RbKCdO2 in I4mm by r2SCAN -> hole effective mass m_h* harmonically averaged over directions 2.129 m0
CaPbTe2 in R-3m by PBEsol -> hole effective mass m_h* harmonically averaged over directions 0.250 m0, Voigt–Reuss–Hill shear modulus 23.88 GPa, VRH Young's modulus 60.33 GPa, elastic stiffness coefficient c11 71.20 GPa, elastic stiffness coefficient c12 21.33 GPa
Ca2OsO6 in P-3 by r2SCAN (remark: doubtful) -> hole effective mass m_h* harmonically averaged over directions 2.360 m0
beryllium cadmium zinc telluride BeCd2Zn5Te8 in R3m, No. 160 by r2SCAN -> hole effective mass m_h* harmonically averaged over directions 0.319 m0